First-principles data

Compound, System, Functional, Remark, Result
H-terminated Ge(110), "neutral As atom on Ge's site, 1.36 nm² cell", r²SCAN+rVV10, -, "average length of the bonds to the host lattice formed by arsenic in the topmost atomic plane 2.52 Å; average arsenic–host bond length (arsenic in the second atomic layer) 2.51 Å; avg. As-host bond length (As in atomic layer 3) 2.52 Å; mean length of the As atom's bonds to the host (in the fourth atomic layer) 2.51 Å; average As–host bond length for As in the sixth atomic layer 2.52 Å; mean length of the As atom's bonds to the host (in the top atomic layer, without that site's H) 2.46 Å"
clean 2×1 Si(001) with all top-layer sites occupied by antimony, "neutral As atom on Si's site, 2.36 nm² cell", r²SCAN+rVV10, includes a rearrangement of the surface, mean length of the As atom's bonds to the host (in the third atomic layer (under a dimer row)) 2.40 Å
H-covered Si(001)-2×1, "neutral As atom on Si's site, 2.36 nm² cell", r²SCAN+rVV10, -, average length of the bonds to the host lattice formed by arsenic in the topmost atomic plane 2.43 Å; average arsenic–host bond length (arsenic in the second atomic layer) 2.44 Å; mean length of the As atom's bonds to the host (in the third atomic layer (between the dimer rows)) 2.46 Å; mean length of the As atom's bonds to the host (in the third atomic layer (under a dimer row)) 2.41 Å; mean length of the As atom's bonds to the host (in the fourth atomic layer (between the dimer rows)) 2.46 Å; mean length of the As atom's bonds to the host (in the fourth atomic layer (under a dimer row)) 2.41 Å